According to r2SCAN+rVV10, Si_2O≡Si dangling bond near the Si(001)/Al₂O₃ interface (0.6 Å into the Si from interface 2, the lower (001) face of Si against Al2O3, total charge 0, reaction: Si-F + H2O → Si-OH + HF) (remark: one path at one site in one model; an end point may not be fully relaxed; the path dips below its end; not checked against measurements) has a final-state energy minus the summed energies of the separate neutral passivated site and gas-phase H₂O molecule of 0.17 eV. According to RPBE, a near-interface Si dangling bond with two O and one Si back-bonds at SiO₂ on Si(110) (1.4 Å into the amorphous SiO2 from interface 1, total charge 0, reaction: Si-F + H2O → Si-OH + HF) (remark: one path at one site in one model; the products have a lower arrangement; not checked against measurements) has a final-state energy minus the summed energies of the separate neutral passivated site and gas-phase H₂O molecule of 1.53 eV.